RaTi2Sb2 [I4/mmm], double counting: fixed, bands: pbesol, kelvin: 600 | PBEsol+DMFT at 600 K with a fixed double counting, paramagnetic | paramagnetic DMFT band gap: 0.0 eV | correlation-induced mass enhancement calculated with DMFT: 1.66 | Sommerfeld constant per formula unit calculated within DMFT: 28.6 mJ/(mol K²) | largest screened local moment along one axis from paramagnetic DMFT: 0.69 μB | largest instantaneous local magnetic moment along one axis from DMFT: 1.77 μB